DFT results

[r2SCAN] tetragonal SrMg2RhGa [P4/mmm, tetragonal]: reflectivity for light of wavelength 450 nm = 46 %, reflectivity for light of wavelength 550 nm = 40 %, reflectivity for light of wavelength 633 nm = 37 %, reflectivity for light of wavelength 650 nm = 37 %
[r²SCAN+rVV10] La5GeS5 [C2/m]: reflectivity for light of wavelength 450 nm = 21 %, reflectivity for light of wavelength 550 nm = 19 %, reflectivity for light of wavelength 633 nm = 20 %, reflectivity for light of wavelength 650 nm = 21 %
[r2SCAN] tetragonal Y2Pd3ZnAl4 [P-4m2, tetragonal]: reflectivity for light of wavelength 450 nm = 40 %, reflectivity for light of wavelength 550 nm = 62 %, reflectivity for light of wavelength 633 nm = 71 %, reflectivity for light of wavelength 650 nm = 72 %
[r2SCAN] eta-Ti3NiAl2O: reflectivity for light of wavelength 450 nm = 44 %, reflectivity for light of wavelength 550 nm = 48 %, reflectivity for light of wavelength 633 nm = 53 %, reflectivity for light of wavelength 650 nm = 54 %